1. Al3O3N in R-3m: r²SCAN+rVV10 D_calc 3.75 g/cm3, E_hull (compound itself excluded from the hull) 58 meV/atom, cohesive energy of the solid 6.34 eV per atom; vs experimental value: Al3O3N (cubic, Fd-3m): density = 3.78 g/cm³ (calculated from lattice parameter)
2. Sc5In in Cmmm, (100) facet: r²SCAN surface formation energy 1.3 J/m²